{"formula": "Nb2W2S5Se3", "sg": "P3m1", "xc": "PBE+D3(BJ)", "remark": "doubtful", "DOS near EF (about ±0.4 eV) [states/eV per atom]": 0.367}